Simulation summary

formula; space group; method; calculated E_gap [eV]
Ca3SiO5; P-43m; r2SCAN; 3.93